Formula; Case; Theory; Remark; Result
polar o-phase ZrO2 (Pca2_1) doped with Y on 6.25% of cation sites, with 1.56% of the O sites vacant for charge compensation and a further 3.12% vacant uncompensated; fully relaxed, one Zr30Y2O61 special quasirandom structure (SQS), single-domain, x_1 along the long axis and x_3 along P, with P referenced to fluorite; r2SCAN+rVV10; -; "clamped-ion contribution to the piezoelectric constant e33 0.60 C m⁻²; e33, ionic part -2.30 C m⁻²; frozen-ion elastic constant C33 404 GPa"
wurtzite-structure AlN with 4.17% of its cation sites occupied by Nd; zero external stress, random alloy modelled by one Al46Nd2N48 SQS, no domain walls; r2SCAN+rVV10; -; "clamped-ion contribution to the piezoelectric constant e33 -0.47 C m⁻²; e33, ionic part 1.99 C m⁻²; frozen-ion elastic constant C33 454 GPa"
polar Pca2₁ HfO2 containing La on 6.25% of cation sites together with compensating O-site vacancies on 1.56% of O sites; ε_biax = -2%, (111) film, one Hf30La2O63 SQS, monodomain, axes: 1 long, 3 along P (P = 0 in fluorite); r2SCAN+rVV10; -; "clamped-ion contribution to the piezoelectric constant e33 0.59 C m⁻²; e33, ionic part -2.44 C m⁻²; frozen-ion elastic constant C33 460 GPa"
wurtzite Al0.83Sc0.17N with Ga on 16.7% of the cation sites; stress-free, one quasi-random Al32Sc8Ga8N48 cell, single domain; r2SCAN+rVV10; -; "clamped-ion contribution to the piezoelectric constant e33 -0.58 C m⁻²; e33, ionic part 2.35 C m⁻²; frozen-ion elastic constant C33 417 GPa"
polar orthorhombic (Pca21) HfO2 with Al on 6.25% of the cation sites and Nb on 6.25% of the cation sites; stress-free, one quasi-random Hf28Al2Nb2O64 cell, single domain, axis 1 the long one and 3 along the polarization as counted from fluorite; r2SCAN+rVV10; -; "clamped-ion contribution to the piezoelectric constant e33 0.59 C m⁻²; e33, ionic part -2.16 C m⁻²; frozen-ion elastic constant C33 460 GPa"
Pca2₁ HfO2 with Lu on 3.12% and Nb on 3.12% of the cation sites; fully relaxed, one Hf30LuNbO64 special quasirandom structure (SQS), single-domain, x_1 along the long axis and x_3 along P, with P referenced to fluorite; r2SCAN+rVV10; -; "clamped-ion contribution to the piezoelectric constant e33 0.63 C m⁻²; e33, ionic part -2.02 C m⁻²; frozen-ion elastic constant C33 452 GPa"
polar Pca2₁ ZrO2 containing Be on 3.12% of cation sites together with compensating O-site vacancies on 1.56% of O sites; fully relaxed, one Zr31BeO63 special quasirandom structure (SQS), single-domain, x_1 along the long axis and x_3 along P, with P referenced to fluorite; r2SCAN+rVV10; -; "clamped-ion contribution to the piezoelectric constant e33 0.63 C m⁻²; e33, ionic part -2.76 C m⁻²; frozen-ion elastic constant C33 421 GPa"
polar orthorhombic (Pca21) ZrO2 with Ce on 6.25% of the cation sites; ε_biax = -3%, (001) film, one Zr30Ce2O64 SQS, monodomain, axes: 1 long, 3 along P (P = 0 in fluorite); r2SCAN+rVV10; functionals disagree widely; "clamped-ion contribution to the piezoelectric constant e33 0.71 C m⁻²; e33, ionic part -1.45 C m⁻²"
polar Pca2₁ Hf0.5Zr0.5O2 containing Sm on 18.8% of cation sites together with compensating O-site vacancies on 4.69% of O sites; fully relaxed, one Hf13Zr13Sm6O61 special quasirandom structure (SQS), single-domain, x_1 along the long axis and x_3 along P, with P referenced to fluorite; r2SCAN+rVV10; "the polar phase is strongly distorted; a more distorted form of the stress-free polar phase is lower"; "clamped-ion contribution to the piezoelectric constant e33 0.40 C m⁻²; e33, ionic part -1.02 C m⁻²; frozen-ion elastic constant C33 410 GPa"
wurtzite GaN with Mg on 8.33% of the cation sites and Si on 8.33% of the cation sites; stress-free, one quasi-random Ga40Mg4Si4N48 cell, single domain; r2SCAN+rVV10; -; "clamped-ion contribution to the piezoelectric constant e33 -0.79 C m⁻²; e33, ionic part 1.60 C m⁻²; frozen-ion elastic constant C33 462 GPa"
wurtzite-structure AlN with 16.7% of its cation sites occupied by La; (0001)-oriented film at -2% biaxial strain, single Al40La8N48 special quasirandom structure, monodomain; r2SCAN+rVV10; -; "clamped-ion contribution to the piezoelectric constant e33 -0.73 C m⁻²; e33, ionic part 1.61 C m⁻²; frozen-ion elastic constant C33 426 GPa"
Mg and Si co-doped wurtzite AlN (8.33% and 8.33% of cation sites, respectively); (0001)-oriented film at +3% biaxial strain, single Al40Mg4Si4N48 special quasirandom structure, monodomain; r2SCAN+rVV10; -; "clamped-ion contribution to the piezoelectric constant e33 -0.26 C m⁻²; e33, ionic part 2.41 C m⁻²; frozen-ion elastic constant C33 413 GPa"
wurtzite-phase GaN in which 4.17% vacancies on the cation sublattice are compensated by 4.17% vacancies on the nitrogen sublattice; fully relaxed Ga46N46 supercell, single-domain; r2SCAN+rVV10; -; "clamped-ion contribution to the piezoelectric constant e33 -0.76 C m⁻²; e33, ionic part 1.34 C m⁻²; frozen-ion elastic constant C33 408 GPa"
Pca2_1 ZrO2:(Ga,Sc) with 3.12% Ga and 3.12% Sc on the cation sublattice and 1.56% charge-compensating V_O on the O sublattice; fully relaxed, one Zr30GaScO63 special quasirandom structure (SQS), single-domain, x_1 along the long axis and x_3 along P, with P referenced to fluorite; r2SCAN+rVV10; -; "clamped-ion contribution to the piezoelectric constant e33 0.62 C m⁻²; e33, ionic part -2.00 C m⁻²; frozen-ion elastic constant C33 425 GPa"
wurtzite-type ZnO containing In at 12.5% of cation sites and charge-balancing cation vacancies at 6.25% of cation sites; zero external stress, random alloy modelled by one Zn39In6O48 SQS, no domain walls; r2SCAN+rVV10; -; "clamped-ion contribution to the piezoelectric constant e33 -0.51 C m⁻²; e33, ionic part 2.01 C m⁻²; frozen-ion elastic constant C33 287 GPa"
polar orthorhombic (Pca21) ZrO2 with Y on 12.5% of the cation sites and compensating vacancies on 3.12% of the O sites, with the dopants filling adjacent cation planes in turn, normal to the polar phase's b axis; zero stress, Zr28Y4O62 supercell, single domain, axis 1 ∥ long axis, axis 3 ∥ P (fluorite reference); r2SCAN+rVV10; "the polar phase is strongly distorted; functionals disagree widely"; "clamped-ion contribution to the piezoelectric constant e33 0.44 C m⁻²; e33, ionic part -0.84 C m⁻²"